{"compound": "amorphous InGaZnO₄ with a low mass density of 5.24 g cm⁻³", "system": "In atom (bonded to 4 O at 2.01 to 2.11 Å), pristine, quenched model 4", "method": "LAK on r²SCAN geometries", "remark": "such values missed their lab check, which had only other elements; a learned potential made the glass; the sign means little, as η is near 1", "¹¹⁵In nuclear quadrupole coupling constant (C_Q) [MHz]": 282}